Q: What does a dielectric-dependent hybrid + spin-orbit coupling give for the PbTiO₃/CaSnO₃ heterojunction, coherently strained to (001)-oriented La₀.₅Y₀.₅GaO₃?
A: The barrier height for holes going from PbTiO₃ to CaSnO₃ is 2.09 eV, the theoretical Eg(PbTiO₃) is 2.26 eV and the theoretical Eg(CaSnO₃) is 5.39 eV.

Q: What does a dielectric-dependent hybrid + spin-orbit coupling give for the β-Ga1.75Al0.25O3/β-Ga0.75Al1.25O3 heterojunction, coherently strained to (001)-oriented β-Ga1.75Al0.25O3 (remark: this method failed a lab check: barrier for holes)?
A: The barrier height for holes going from β-Ga1.75Al0.25O3 to β-Ga0.75Al1.25O3 is 0.174 eV.

Q: What does a dielectric-dependent hybrid + spin-orbit coupling give for the Bi₀.₅Y₀.₅ScO₃/Sr₀.₅Pb₀.₅Hf₀.₅Ti₀.₅O₃ heterojunction, coherently strained to (001)-oriented SrTiO₃?
A: The barrier height for holes going from Bi0.5Y0.5ScO3 to Sr0.5Pb0.5Hf0.5Ti0.5O3 is 0.270 eV, the theoretical Eg(Y₀.₅Bi₀.₅ScO₃) is 4.16 eV and the theoretical Eg(Sr₀.₅Pb₀.₅Hf₀.₅Ti₀.₅O₃) is 3.35 eV.

Q: What does a dielectric-dependent hybrid + spin-orbit coupling give for NaSbO3/Na0.5Ag0.5NbO3 on SrTiO3(001)?
A: The barrier height for holes going from NaSbO₃ to Na₀.₅Ag₀.₅NbO₃ is -1.44 eV, the theoretical Eg(NaSbO₃) is 3.31 eV and the theoretical Eg(Na₀.₅Ag₀.₅NbO₃) is 2.49 eV.